DFT results

We ran LAK on r²SCAN geometries on an O atom (bonded to 1 In, 1 Ga and 2 Zn; 2.50 Å from the defect) at an O vacancy with one H 3.7 Å away (charge -1; as H on metal; the missing O was bonded to 1 Ga and 3 Zn; the metals nearest to the vacant site are Ga at 1.3 Å, Ga at 1.7 Å, Zn at 2.3 Å, Zn at 3.3 Å and Zn at 3.4 Å) in non-crystalline In–Ga–Zn oxide with [In]:[Ga]:[Zn] = 1:3:6 (remark: such values missed their lab check; a learned potential made the glass; metals trap two of the electrons, and in HSE06 such forms are almost never as stable as charge +1; the sign means little, as η is near 1) and found that its ¹⁷O C_Q is -1.65 MHz.